Computed values

We ran HISS on Ag<sub>Si</sub> (site 1 of 2) in keatite (SiO<sub>2</sub>) (1 out of 12) and found that its computed largest energy gap near the Fermi level is 4.196 eV, its computed highest occupied to lowest unoccupied eigenvalue gap is 2.214 eV, its total spin magnetic moment of the cell is 1 μ_B and its maximum site-projected spin moment is 0.383 μ_B. In experiments on undoped SiO2 (amorphous, fused silica), the band gap is 9.0 eV (298 K).